Simulation summary

fluorinated monoclinic HfO2(-111), with 18.3 F per nm², after adding 3.1 HF per nm², one impact of a neutral 25 eV Ar atom, incident along the normal, on a line that passes 1.60 Å from F 2.5 Å below the top and 0.76 Å from F 3.6 Å below the top, slab at 0 K, at the moment of the greatest force on the projectile | PBEsol on r2SCAN geometries (remark: not checked against measurements; one trajectory, not a mean) | potential energy change ΔE_pot from the resting slab and far-off projectile 8.55 eV
Si(100)-(2×1) surface with all dimers doubly occupied by Br (one per dimer atom), one impact of a neutral 25 eV Ne atom, vertical incidence, aimed 0.1 Å from the highest Si, line passing 0.77 Å from an Br at z = +2.1 Å and 0.10 Å from an Si at z = 0 (z up from the top), slab 0 K, at the projectile's peak force | r2SCAN+rVV10 on r2SCAN geometries (remark: not checked against measurements; one trajectory, not a mean) | potential energy change ΔE_pot from the resting slab and far-off projectile 14.78 eV
rearranged form of bare β-Si3N4(0001), one impact of a neutral 50 eV Ar atom, incident along the normal, on a line that passes 1.78 Å from N 0.8 Å below the top and 0.46 Å from Si 1.9 Å below the top, slab at 0 K, at the moment of the greatest force on the projectile | DFT-r2SCAN (remark: not checked against measurements; one trajectory, not a mean) | potential energy change ΔE_pot from the resting slab and far-off projectile 24.30 eV
bare α-quartz SiO₂(0001), closed by siloxane bridges, one impact of a neutral 25 eV H atom, incident along the normal, aimed at a point 0.1 Å from the highest Si atom, on a line that passes 1.57 Å from O at the top and 1.51 Å from O 0.1 Å below the top, slab at 0 K, at the moment of the greatest force on the projectile | DFT-r2SCAN (remark: not checked against measurements; the pseudopotentials make the closest collision's repulsion too low; one trajectory, not a mean) | potential energy change ΔE_pot from the resting slab and far-off projectile 23.68 eV